Computed values

* Li-Ag-Cu compound Li₅AgCu₄ (space group Cmmm, orthorhombic): r²SCAN electronic density of states near the Fermi level (within about 0.2 eV) 0.299 states/eV per atom
* Hf-Ti-Au compound HfTiAu₂ (space group P4mm, tetragonal), -2.25% biaxial strain parallel to (001), zero out-of-plane strain: PBEsol electronic density of states near the Fermi level (within about 0.2 eV) 0.493 states/eV per atom, Fermi-surface average of vF 4.547 10⁵ m/s, strain energy 20.21 meV per atom, ⟨σ∥⟩ (tension positive) -8.692 GPa
* YRuIr (space group Imma), -3% biaxial strain in the (001) plane: LDA electronic density of states near the Fermi level (within about 0.2 eV) 0.937 states/eV per atom
* Rb2RuClBr5 (space group I4mm), on the lattice of Cs2RuClBr5: PBEsol+SOC electronic density of states near the Fermi level (within about 0.2 eV) 0.628 states/eV per atom, largest atomic spin magnetic moment 1.355 μ_B, largest absolute orbital contribution to an atom's magnetic moment 0.259 μ_B
* GaSb3Se4Te2 (space group R3m), +0.8% biaxial strain in the (0001) plane: rev-vdW-DF2 electronic density of states near the Fermi level (within about 0.2 eV) 0.086 states/eV per atom
* In2Ga3AsBi4 (space group Imm2): PBEsol electronic density of states near the Fermi level (within about 0.2 eV) 0.126 states/eV per atom, VRH shear modulus G 17.68 GPa, Hill Young's modulus EH 46.57 GPa, VRH Poisson's ratio 0.317, polycrystalline longitudinal sound velocity 3.076 km s⁻¹, transverse sound velocity vt of the polycrystalline aggregate 1.592 km s⁻¹
* Mg-Ir-Sn compound MgIr₂Sn₂ (space group P-3m1, trigonal), +1.5% biaxial strain parallel to (11-20), zero out-of-plane strain: LDA (VWN) electronic density of states near the Fermi level (within about 0.2 eV) 0.422 states/eV per atom
* In₅Ge (indium germanide) (space group Cmmm, orthorhombic), constrained to the In₅Sn lattice: PBEsol electronic density of states near the Fermi level (within about 0.2 eV) 0.487 states/eV per atom
* Pt-Ag-Au compound Pt₂AgAu₅ (space group I4/mmm, tetragonal), uniaxial strain ∥ [110]: -1%: r²SCAN electronic density of states near the Fermi level (within about 0.2 eV) 0.377 states/eV per atom, strain energy 0.209 meV per atom, uniaxial tensile stress (negative in compression) -0.426 GPa
* Sc-Ru-Cd compound Sc₃Ru₂Cd (space group P4/mmm, tetragonal): SG4 (remark: doubtful) electronic density of states near the Fermi level (within about 0.2 eV) 0.657 states/eV per atom
* YScTe (yttrium scandium telluride) (space group P4/nmm, tetragonal): SOGGA (remark: doubtful: the average over energy may be far from the value at the Fermi level itself, and can even change the other way) electronic density of states near the Fermi level (within about 0.2 eV) 0.896 states/eV per atom
* Zr2Ga (space group I4/mcm): HSE06 electronic density of states near the Fermi level (within about 0.2 eV) 0.765 states/eV per atom